First-principles data

| crystal | symmetry | case | theory | result |
|---|---|---|---|---|
| L11 PtCu | - | Cu_Pt⁰, 32 atoms/cell | DFT (PBEsol) | average DOS within approximately ±0.4 eV of the Fermi level 0.502 states/eV per atom |
| tetragonal PbAlS2F | P4/mmm, no. 123 | O_F, O doping level: 16.7% | DFT (PBE) | calculated maximum gap around the Fermi energy 0.662 eV; calculated occupied-unoccupied gap 0.000 eV |
| zinc-blende CdO(110) slab | - | 7.3 Å thick film | r2SCAN+D4 | ionization potential (IP) 5.87 eV |
| tetragonal Mn2ZnAl | P4/mmm, no. 123 | - | MACE-MPA-0 (machine-learned potential) | bulk modulus B0 133 GPa |